Crystal	System	Theory	Remark	Mo 3d5/2 XPS peak position on a Fermi-referenced binding-energy scale calibrated with one measured line [eV]	E_B(Mo 3d5/2) − E_B(substrate Mo 3d5/2) [eV]
bare Mo(110)	surface Mo atom (bonded to 10 Mo, and to P of the adsorbate; level with the adsorbate-free surface's top heavy atom; one of 2 alike) beside reacted PCl3 (split into P (on Mo) and 3 × Cl (on Mo)), coverage 0.89 per nm²	PBEsol ΔSCF on r2SCAN+rVV10 geometries	its lab check passed, but had no case like this; other products may be lower	227.68	-0.21